DFT results

formula & system & theory & remark & result \\
\hline
amorphous In-Ga-Zn oxide (In:Ga:Zn = 1:3:6) & Ga atom (bonded to 4 O; 3.79 Å from the defect) at interstitial H (charge -1; as H on metal; nearest metals Zn at 1.6 Å, Zn at 1.7 Å, Zn at 2.9 Å, Zn at 3.1 Å and Zn at 3.2 Å) & LAK on r2SCAN geometries & such values missed their lab check; a learned potential made the glass; usually not the lowest form at this charge; includes a lasting rearrangement of the glass & quadrupole coupling C_Q of ⁷¹Ga 18.2 MHz \\
amorphous In-Ga-Zn oxide (In:Ga:Zn = 2:3:1) & Ga atom (bonded to 5 O; 3.73 Å from the defect) at interstitial H (charge +1; as a hydroxyl; nearest metals Ga at 2.3 Å, Ga at 2.5 Å, Ga at 2.5 Å, Ga at 2.9 Å and Zn at 3.0 Å) & r2SCAN meta-GGA & such values missed their lab check; a learned potential made the glass; includes a lasting rearrangement of the glass & quadrupole coupling C_Q of ⁷¹Ga 14.4 MHz; field-gradient asymmetry η 0.09 \\
amorphous oxide of In and Ga in the atomic ratio 1:2 & Ga atom (bonded to 4 O at 1.79 to 1.91 Å), defect-free quenched configuration #3 & r2SCAN with semicore states & such values missed their lab check; a learned potential made the glass & quadrupole coupling C_Q of ⁷¹Ga -19.8 MHz \\
amorphous Ga-Zn oxide (Ga:Zn = 2:1) & Ga atom (with a share of the trapped electrons; neighbours O at 1.88, 1.90 and 1.93 Å; nearest metal Ga at 2.59 Å; 1.49 Å from the defect) at an O vacancy with one H 2.8 Å away (charge -1; as H on metal; the missing O was bonded to 2 Ga and 1 Zn; the metals nearest to the vacant site are Ga at 1.5 Å, Ga at 1.5 Å, Zn at 2.6 Å, Ga at 3.5 Å and Zn at 3.5 Å) & HSE06 on r2SCAN geometries & such values missed their lab check; a learned potential made the glass; metals trap two of the electrons & quadrupole coupling C_Q of ⁷¹Ga -19.4 MHz; field-gradient asymmetry η 0.53 \\